First-principles data

When MoRu2Al (P4/mmm) is calculated with HSE06, the density of states within about 0.2 eV of the Fermi level is 0.407 states/eV per atom and the mean Fermi velocity is 6.945 10⁵ m/s. When Ti2VC3 (Immm, orthorhombic) is calculated with HSE06, the density of states within about 0.2 eV of the Fermi level is 0.243 states/eV per atom, the shear modulus (Hill average) is 225.9 GPa, the Young's modulus (Hill average) is 541.5 GPa, the Poisson's ratio (Hill average) is 0.199, the longitudinal speed of sound in a polycrystal is 10.62 km/s and the transverse speed of sound in a polycrystal is 6.511 km/s. We ran PBEsol on TaNb2N (Cmmm, orthorhombic) and found that its density of states within about 0.2 eV of the Fermi level is 0.637 states/eV per atom and its mean Fermi velocity is 3.880 10⁵ m/s. We ran r²SCAN on TaPtAl (Imma, orthorhombic) and found that its density of states within about 0.2 eV of the Fermi level is 0.518 states/eV per atom. We ran PBEsol on Z-phase TaCrN (P4/nmm) (+0.75% biaxial strain in the (001) plane) and found that its density of states within about 0.2 eV of the Fermi level is 0.369 states/eV per atom, its energy relative to the unstrained cell is 3.102 meV/atom and its mean in-plane stress, positive in tension is 5.708 GPa. When CaIrGaAl (R3m) is calculated with HSE06, the density of states within about 0.2 eV of the Fermi level is 0.304 states/eV per atom and the mean Fermi velocity is 7.211 10⁵ m/s. When CdPdAu6 (I4/mmm, tetragonal) is calculated with PBEsol, the density of states within about 0.2 eV of the Fermi level is 0.347 states/eV per atom. When Sr2MgZnN (P4/mmm) is calculated with HSE06, the density of states within about 0.2 eV of the Fermi level is 0.590 states/eV per atom, the shear modulus (Hill average) is 25.64 GPa, the Young's modulus (Hill average) is 64.31 GPa, the elastic constant C11 is 77.15 GPa, the elastic constant C12 is 19.34 GPa and the elastic constant C13 is 26.97 GPa. We ran HISS on Zr4CuGa (I422, tetragonal) and found that its density of states within about 0.2 eV of the Fermi level is 0.632 states/eV per atom. We ran sX-LDA on Ir3In (Pm-3m, cubic) and found that its density of states within about 0.2 eV of the Fermi level is 0.606 states/eV per atom. When TaCoRh2 (P4/mmm) is calculated with BEEF-vdW, the density of states within about 0.2 eV of the Fermi level is 0.743 states/eV per atom and the mean Fermi velocity is 3.714 10⁵ m/s. When RuCoAl (Cmcm, orthorhombic) is calculated with r²SCAN, the density of states within about 0.2 eV of the Fermi level is 0.632 states/eV per atom, the spin polarisation near the Fermi level is -44.28 % and the largest spin moment on one atom is 2.101 μB. When VNi (P21/m, monoclinic) (uniaxial [010] strain of +1.6%, laterally clamped) is calculated with r2SCAN+rVV10, the density of states within about 0.2 eV of the Fermi level is 1.175 states/eV per atom, the mean Fermi velocity is 2.556 10⁵ m/s, the energy relative to the unstrained cell is 3.703 meV/atom and the uniaxial stress, positive in tension is 6.170 GPa. We ran WC on LuHgOS (Cmme, orthorhombic) and found that its density of states within about 0.2 eV of the Fermi level is 0.651 states/eV per atom. When SnPt3Ge2 (P6/mmm, hexagonal) (cell parameters taken from SnCo3Ge2) is calculated with MS0, the density of states within about 0.2 eV of the Fermi level is 0.525 states/eV per atom. We ran LDA on Zn3Al (C2/m, monoclinic) and found that its density of states within about 0.2 eV of the Fermi level is 0.275 states/eV per atom and its mean Fermi velocity is 13.55 10⁵ m/s.